Calculated properties

HSE06 on r2SCAN+rVV10 geometries gives tetragonal (P42/nmc) Hf0.5Zr0.5O2 with Ce on 6.25% of the cation sites (clamped to the polar phase's (111) plane at +3% biaxial strain, in its own lowest orientation, one quasi-random Hf15Zr15Ce2O64 cell) (remark: not checked against measurements; the tetragonal cell is distorted, and is tetragonal only on average) a highest occupied level relative to that of the polar Pca2_1 film, aligned at the anions of -0.07 eV and a ΔE_CBM vs polar Pca21 film (anion alignment) of 0.01 eV.
HSE06 on r2SCAN+rVV10 geometries gives aluminum-doped tetragonal Hf₀.₅Zr₀.₅O₂ (space group P42/nmc) with Al on 6.25% of its cation sites and compensating vacancies on 1.56% of its O sites (clamped to the polar phase's (111) plane at -2% biaxial strain, in its own lowest orientation, one quasi-random Hf15Zr15Al2O63 cell) (remark: not checked against measurements; the polar phase is strongly distorted; the tetragonal cell is distorted, and is tetragonal only on average) a highest occupied level relative to that of the polar Pca2_1 film, aligned at the anions of -0.11 eV and a ΔE_CBM vs polar Pca21 film (anion alignment) of 0.26 eV.
HSE06 on r2SCAN+rVV10 geometries predicts that monoclinic (P21/c) Hf0.5Zr0.5O2 with Ge on 6.25% of the cation sites (clamped to the polar phase's (111) plane at 0% biaxial strain, in its own lowest orientation, one quasi-random Hf15Zr15Ge2O64 cell) (remark: not checked against measurements; the monoclinic phase is strongly distorted) has a highest occupied level relative to that of the polar Pca2_1 film, aligned at the anions of -0.12 eV and a ΔE_CBM vs polar Pca21 film (anion alignment) of -0.06 eV.
HSE06 on r2SCAN+rVV10 geometries predicts that polar orthorhombic (Pca21) Hf0.5Zr0.5O2 with Ti on 6.25% of the cation sites (clamped to the polar phase's (111) plane at -3% biaxial strain, in its own lowest orientation, one quasi-random Hf15Zr15Ti2O64 cell) (remark: not checked against measurements) has a highest occupied level relative to that of the polar Pca2_1 film, aligned at the anions of 0.00 eV and a ΔE_CBM vs polar Pca21 film (anion alignment) of 0.00 eV.
HSE06 on r2SCAN+rVV10 geometries predicts that HfO₂ (polar orthorhombic Pca2₁) doped with Al on 6.25% of the cation sublattice and charge-balanced by vacancies on 1.56% of O sites (clamped to the polar phase's (111) plane at -2% biaxial strain, in its own lowest orientation, one quasi-random Hf30Al2O63 cell) (remark: not checked against measurements; the polar phase is strongly distorted; the best-oriented polar phase is strongly distorted) has a highest occupied level relative to that of the polar Pca2_1 film, aligned at the anions of 0.00 eV and a ΔE_CBM vs polar Pca21 film (anion alignment) of 0.00 eV.
HSE06 on r2SCAN+rVV10 geometries gives orthorhombic Pca2₁ Hf₀.₅Zr₀.₅O₂ (clamped to the polar phase's (001) plane at -3% biaxial strain, in its own lowest orientation, one quasi-random Hf16Zr16O64 cell) (remark: not checked against measurements) a highest occupied level relative to that of the polar Pca2_1 film, aligned at the anions of -0.12 eV and a ΔE_CBM vs polar Pca21 film (anion alignment) of -0.11 eV.
HSE06 on r2SCAN+rVV10 geometries predicts that Ti-alloyed polar Pca2₁ ZrO₂ with Ti on 6.25% of cation sites (clamped to the polar phase's (001) plane at 0% biaxial strain, in its own lowest orientation, one quasi-random Zr30Ti2O64 cell) (remark: not checked against measurements) has a highest occupied level relative to that of the polar Pca2_1 film, aligned at the anions of 0.00 eV and a ΔE_CBM vs polar Pca21 film (anion alignment) of 0.00 eV.
HSE06 on r2SCAN+rVV10 geometries predicts that antipolar orthorhombic (Pbca) Hf0.5Zr0.5O2 with Ga on 6.25% of the cation sites and compensating vacancies on 1.56% of the O sites (clamped to the polar phase's (111) plane at 0% biaxial strain, in its own lowest orientation, one quasi-random Hf15Zr15Ga2O63 cell) (remark: not checked against measurements) has a highest occupied level relative to that of the polar Pca2_1 film, aligned at the anions of -0.01 eV and a ΔE_CBM vs polar Pca21 film (anion alignment) of 0.11 eV.
HSE06 on r2SCAN+rVV10 geometries gives Ce-alloyed polar Pca2₁ HfO₂ with Ce on 6.25% of cation sites (clamped to the polar phase's (111) plane at +1% biaxial strain, in its own lowest orientation, one quasi-random Hf30Ce2O64 cell) (remark: not checked against measurements) a highest occupied level relative to that of the polar Pca2_1 film, aligned at the anions of 0.00 eV and a ΔE_CBM vs polar Pca21 film (anion alignment) of 0.00 eV.
HSE06 on r2SCAN+rVV10 geometries predicts that Hf₀.₅Zr₀.₅O₂ (polar orthorhombic Pca2₁) doped with Mg on 3.12% of the cation sublattice and charge-balanced by vacancies on 1.56% of O sites (clamped to the polar phase's (111) plane at +3% biaxial strain, in its own lowest orientation, one quasi-random Zr16Hf15MgO63 cell) (remark: not checked against measurements) has a highest occupied level relative to that of the polar Pca2_1 film, aligned at the anions of 0.00 eV and a ΔE_CBM vs polar Pca21 film (anion alignment) of 0.00 eV.
HSE06 on r2SCAN+rVV10 geometries gives orthorhombic Pca2₁ HfO₂ (clamped to the polar phase's (111) plane at 0% biaxial strain, in its own lowest orientation) (remark: not checked against measurements) a highest occupied level relative to that of the polar Pca2_1 film, aligned at the anions of 0.00 eV and a ΔE_CBM vs polar Pca21 film (anion alignment) of 0.00 eV.
HSE06 on r2SCAN+rVV10 geometries predicts that Ge-alloyed polar Pca2₁ ZrO₂ with Ge on 6.25% of cation sites (clamped to the polar phase's (111) plane at 0% biaxial strain, in its own lowest orientation, one quasi-random Zr30Ge2O64 cell) (remark: not checked against measurements) has a highest occupied level relative to that of the polar Pca2_1 film, aligned at the anions of 0.00 eV and a ΔE_CBM vs polar Pca21 film (anion alignment) of 0.00 eV.
HSE06 on r2SCAN+rVV10 geometries gives tetragonal P42/nmc HfO₂ with Si substituting 6.25% of the cations (clamped to the polar phase's (111) plane at +2% biaxial strain, in its own lowest orientation, one quasi-random Hf30Si2O64 cell) (remark: not checked against measurements; the polar phase is strongly distorted; the tetragonal cell is distorted, and is tetragonal only on average) a highest occupied level relative to that of the polar Pca2_1 film, aligned at the anions of -0.04 eV and a ΔE_CBM vs polar Pca21 film (anion alignment) of 0.11 eV.
HSE06 on r2SCAN+rVV10 geometries gives calcium-doped tetragonal HfO₂ (space group P42/nmc) with Ca on 3.12% of its cation sites and compensating vacancies on 1.56% of its O sites (clamped to the polar phase's (111) plane at +1% biaxial strain, in its own lowest orientation, one quasi-random Hf31CaO63 cell) (remark: not checked against measurements; the tetragonal cell is distorted, and is tetragonal only on average) a highest occupied level relative to that of the polar Pca2_1 film, aligned at the anions of -0.10 eV and a ΔE_CBM vs polar Pca21 film (anion alignment) of 0.67 eV.
HSE06 on r2SCAN+rVV10 geometries predicts that Hf₀.₅Zr₀.₅O₂ (polar orthorhombic Pca2₁) doped with Gd on 6.25% of the cation sublattice and charge-balanced by vacancies on 1.56% of O sites (clamped to the polar phase's (001) plane at -3% biaxial strain, in its own lowest orientation, one quasi-random Hf15Zr15Gd2O63 cell) (remark: not checked against measurements; 4f levels left out) has a highest occupied level relative to that of the polar Pca2_1 film, aligned at the anions of -0.15 eV and a ΔE_CBM vs polar Pca21 film (anion alignment) of -0.08 eV.